Simulation summary

Crystal & Symmetry & Functional & Result \\
\hline
CsRb₂CdCl₅ & I4/mcm & r2SCAN+rVV10 shifted to the HSE06 gap & RI at 589 nm (polarization ⊥ c) 1.67; refractive index along the c axis at 589 nm 1.68 \\
RbMnCrSe₃ & P2₁/m & r2SCAN+rVV10 shifted to the HSE06 gap & refractive index at 589 nm in a direction 23° from the a axis 2.58; real part of the refractive index for E ∥ b at 589 nm 3.07; refractive index at 46° from [001] at a wavelength of 589 nm 3.24 \\
Cs₃ICl₂ & P3̄m1 & r2SCAN+rVV10 shifted to the HSE06 gap & RI at 589 nm (polarization ⊥ c) 1.66; refractive index along the c axis at 589 nm 1.67 \\
TbErI₆ & C2 & r2SCAN+rVV10 shifted to the HSE06 gap & refractive index at 589 nm normal to the ab plane 2.15; n (E ∥ a, λ = 589 nm) 2.20; real part of the refractive index for E ∥ b at 589 nm 2.20 \\
FePSe & P2₁/c & r2SCAN shifted to the HSE06 gap & real part of the refractive index for E ∥ b at 589 nm 4.46; refractive index at 8° from [001] at a wavelength of 589 nm 4.52; n(589 nm) nearly ⊥ bc 5.23 \\
LiNiAmF₆ & P3̄1c & r2SCAN+U shifted to the HSE06 gap & RI at 589 nm (polarization ⊥ c) 1.53; refractive index along the c axis at 589 nm 1.54 \\
6H-A phase of Ba₃NiSb₂O₉ & - & r2SCAN+U shifted to the HSE06 gap & RI at 589 nm (polarization ⊥ c) 1.99; refractive index along the c axis at 589 nm 2.00 \\
AgW₂O₂F₉ & P2/c & r2SCAN+rVV10 shifted to the HSE06 gap & refractive index at 589 nm in a direction 5° from the a axis 1.69; real part of the refractive index for E ∥ b at 589 nm 1.71; n(589 nm) nearly ⊥ ab 1.81 \\
Ca3AsP & P21/c & r2SCAN+rVV10 shifted to the HSE06 gap & refractive index at 22° from [001] at a wavelength of 589 nm 3.44; refractive index at 589 nm in a direction 14° from the a axis 3.50; real part of the refractive index for E ∥ b at 589 nm 3.59 \\
KPrO2 & R-3m & r2SCAN shifted to the HSE06 gap & RI at 589 nm (polarization ⊥ c) 1.91; refractive index along the c axis at 589 nm 1.81 \\
NaHfCl₁₄ & P1 & r2SCAN+rVV10 shifted to the HSE06 gap & refractive index at 589 nm in a direction 40° from the a axis 1.65; refractive index at 53° from [001] at a wavelength of 589 nm 1.62; index of refraction at 589 nm along a principal axis tilted 13° from b 1.75 \\
CaY₂O₄ & Pnma & r2SCAN shifted to the HSE06 gap & n (E ∥ a, λ = 589 nm) 1.93; real part of the refractive index for E ∥ b at 589 nm 1.97; refractive index along the c axis at 589 nm 1.94 \\
GdSiO & R-3m & r2SCAN shifted to the HSE06 gap & RI at 589 nm (polarization ⊥ c) 3.80; refractive index along the c axis at 589 nm 3.02 \\
SrLaAlS₄ & P2₁/m & r2SCAN shifted to the HSE06 gap & real part of the refractive index for E ∥ b at 589 nm 2.34; refractive index at 44° from [001] at a wavelength of 589 nm 2.36; refractive index at 589 nm in a direction 27° from the a axis 2.38 \\
Na5TiCl8 & Cmmm & r2SCAN+U+rVV10 shifted to the HSE06 gap & n (E ∥ a, λ = 589 nm) 1.67; real part of the refractive index for E ∥ b at 589 nm 1.65; refractive index along the c axis at 589 nm 1.68 \\
Tl₃Bi₂Cl₉ & P321 & r2SCAN+rVV10 shifted to the HSE06 gap & RI at 589 nm (polarization ⊥ c) 2.14; refractive index along the c axis at 589 nm 2.15 \\
KB₃SeO₇ & P2₁/c & r2SCAN shifted to the HSE06 gap & refractive index at 10° from [001] at a wavelength of 589 nm 1.54; refractive index at 589 nm in a direction 17° from the a axis 1.56; real part of the refractive index for E ∥ b at 589 nm 1.63 \\
Rb₁₀O₃Br₄ & I4/mmm & r2SCAN+rVV10 shifted to the HSE06 gap & RI at 589 nm (polarization ⊥ c) 1.67; refractive index along the c axis at 589 nm 1.72 \\
Ruddlesden–Popper Li₂SrTa₂O₇ & I4/mmm & r2SCAN shifted to the HSE06 gap & RI at 589 nm (polarization ⊥ c) 2.04; refractive index along the c axis at 589 nm 2.06 \\
SrBr₂·H₂O & Pnma & r2SCAN shifted to the HSE06 gap & n (E ∥ a, λ = 589 nm) 1.80; real part of the refractive index for E ∥ b at 589 nm 1.82; refractive index along the c axis at 589 nm 1.81 \\
C₁₄H₈ClCuN₄ & P2/c & r2SCAN+rVV10 shifted to the HSE06 gap & refractive index at 589 nm in a direction 29° from the a axis 1.65; refractive index at 26° from [001] at a wavelength of 589 nm 2.35; real part of the refractive index for E ∥ b at 589 nm 2.80 \\
CaCl₂·H₂O & Pnma & r2SCAN+rVV10 shifted to the HSE06 gap & n (E ∥ a, λ = 589 nm) 1.72; real part of the refractive index for E ∥ b at 589 nm 1.74; refractive index along the c axis at 589 nm 1.74 \\
BaBe₂(BO₃)₂ & Fddd & r2SCAN shifted to the HSE06 gap & n (E ∥ a, λ = 589 nm) 1.64; real part of the refractive index for E ∥ b at 589 nm 1.69; refractive index along the c axis at 589 nm 1.69 \\
Rb3Ce2HoS6 & C2/m & r2SCAN+rVV10 shifted to the HSE06 gap & refractive index at 589 nm normal to the ab plane 1.99; real part of the refractive index for E ∥ b at 589 nm 2.09; n (E ∥ a, λ = 589 nm) 2.09 \\
YInTe₃ & Ama2 & r2SCAN+rVV10 shifted to the HSE06 gap & n (E ∥ a, λ = 589 nm) 3.34; real part of the refractive index for E ∥ b at 589 nm 3.08; refractive index along the c axis at 589 nm 3.82 \\
EuMnOSe & Cmc2₁ & r2SCAN shifted to the HSE06 gap & n (E ∥ a, λ = 589 nm) 2.90; real part of the refractive index for E ∥ b at 589 nm 3.07; refractive index along the c axis at 589 nm 2.79 \\
LiCrGeS3 & P21/m & r2SCAN+rVV10 shifted to the HSE06 gap & refractive index at 36° from [001] at a wavelength of 589 nm 2.85; refractive index at 589 nm in a direction 25° from the a axis 3.09; real part of the refractive index for E ∥ b at 589 nm 3.72 \\
CdSeO₄·H₂O & P2₁/c & r2SCAN shifted to the HSE06 gap & refractive index at 9° from [001] at a wavelength of 589 nm 1.71; real part of the refractive index for E ∥ b at 589 nm 1.74; n(589 nm) nearly ⊥ bc 1.78 \\
CsTlAg₂Cl₄ & I222 & r2SCAN+rVV10 shifted to the HSE06 gap & n (E ∥ a, λ = 589 nm) 1.98; real part of the refractive index for E ∥ b at 589 nm 1.96; refractive index along the c axis at 589 nm 1.92 \\
Sr3MoO6 & P21/c & r2SCAN shifted to the HSE06 gap & refractive index at 589 nm in a direction 58° from the a axis 2.14; refractive index at 23° from [001] at a wavelength of 589 nm 2.16; real part of the refractive index for E ∥ b at 589 nm 2.17 \\
LiTl₂SbSe₄ & I4̄ & r2SCAN+rVV10 shifted to the HSE06 gap & RI at 589 nm (polarization ⊥ c) 3.61; refractive index along the c axis at 589 nm 3.11 \\
Na₂CaNpF₈ & I4̄m2 & r2SCAN shifted to the HSE06 gap & RI at 589 nm (polarization ⊥ c) 1.49; refractive index along the c axis at 589 nm 1.50 \\